DFT-HSE06 run on BeZnGe2As4 (space group I-42m, no. 121) finished: calculated direct band gap = 0.77 eV
a learned potential, on slabs that it relaxed and DFT didn't run on LiFe2P2 (space group I4/mmm) finished: area-weighted surface energy of the Wulff shape (MLIP-relaxed slabs, no DFT relaxation) = 1.34 J/m2, Wulff area fraction of the main facet family from slabs relaxed with a machine-learning potential but not with DFT = 32 %, Wulff shape flatness (MLIP-relaxed slabs, no DFT relaxation) = 2.09, elongation of the Wulff polyhedron based on surface slabs relaxed by a machine-learned force field instead of DFT = 1, equilibrium morphology sphericity (slabs optimised by ML potential, not by DFT) = 0.88
DFT-r2SCAN run on ScWN3 (space group R3c, no. 161), He interstitial finished: He binding energy (one added atom) = -1.43 eV, volume change on inserting one He atom = 5.9 Å³, net cell magnetic moment change ΔM for one added He atom = 0.00 μ_B
DFT-r2SCAN run on Cs2BaNb2O7 (space group C2/m), (001) surface finished: surface energy = 0.08 J/m2
r2SCAN+rVV10 run on SiC6P2H18Cl4 (0 1 1) (space group P21/c, no. 14) finished: surface energy = 0.13 J/m2
DFT-r2SCAN run on Er4AlS2 (space group Cmcm, no. 63) finished: elastic shear modulus = 43 GPa, modulus of elasticity in tension = 109 GPa
r2SCAN+rVV10 run on BiAsO4 (bismuth(III) arsenate) (space group I41/a, no. 88), (1 0 1)-oriented surface finished: surface energy = 0.76 J/m2
r2SCAN+rVV10 run on Mo3I8 (1 0 -1) (space group P21/c, no. 14) finished: surface energy = 0.24 J/m2
DFT-r2SCAN run on Er3CuAl3Si2 (space group P-62m, no. 189) finished: density = 6.99 g/cm3, energy above the convex hull of competing phases = -14 meV per atom, Fermi-level density of states = 0.37 per eV per atom
DFT-r2SCAN run on Zr3GaC (0 2 1) (space group Cmcm, no. 63) finished: surface energy = 2.08 J/m2
DFT-HSE06 run on Cu2SnSeS2 (space group Cmc21) finished: calculated direct band gap = 0.61 eV, calculated fundamental gap including spin–orbit effects = 0.61 eV
DFT-HSE06 run on BaZn(CN2)2 (space group Pbca) finished: calculated direct band gap = 5.16 eV, calculated fundamental gap including spin–orbit effects = 5.04 eV